At the SevenNet-0 (machine-learned potential) level, GaIn3Se4 (No. 63) (remark: without LO-TO splitting) shows a highest zone-center phonon frequency of 234 cm-1.
At the GAM level, BiAgSr (No. 186) (in the unit cell of CaAgBi) (remark: doubtful: it relaxed to a cell whose proportions differ from the given one's by over 8%; without LO-TO splitting) shows a highest zone-center phonon frequency of 151 cm-1.
According to r2SCAN+D3(BJ)-ATM, AuRb3KICl2 (No. 6) (remark: without LO-TO splitting) has a highest zone-center phonon frequency of 137 cm-1.
According to rev-vdW-DF2, NbW2Ta3 (No. 123) (remark: without LO-TO splitting) has a highest zone-center phonon frequency of 210 cm-1.
At the HSE06 level, CuSr2O4 (No. 139) (under 8 GPa pressure) (remark: without LO-TO splitting) shows a highest zone-center phonon frequency of 615 cm-1.
At the MACE-MPA-0 (machine-learned potential) level, AuTi4AsC2 (No. 187) (remark: without LO-TO splitting) shows a highest zone-center phonon frequency of 493 cm-1.
According to SevenNet-l3i5 (machine-learned potential), Al2Rh4NbTi (No. 25) (remark: without LO-TO splitting) has a highest zone-center phonon frequency of 328 cm-1.
According to PBEsol, AlGaN2 (No. 59) (strained +1.5% in shear between [010] and [001]) (remark: without LO-TO splitting) has a highest zone-center phonon frequency of 675 cm-1.